Calculated properties

Within ωB97X-D3(BJ), gaseous TaCl4(NiPr2)⁺ (doublet, cation of: tetrachloro(diisopropylamido)tantalum) (remark: the ion is at best metastable) is found to have a Hirshfeld charge q(Ta) of 0.65 e, a lowest Cl Hirshfeld atomic charge of -0.08 e, a maximum Hirshfeld atomic charge q_max(Cl) of 0.00 e, a net Hirshfeld charge on the diisopropylamido (NiPr₂) ligand of 0.51 e, a Hirshfeld spin population on the Ta atom of -0.01 and a lowest integrated spin density on a single Cl atom (Hirshfeld partitioning) of 0.00.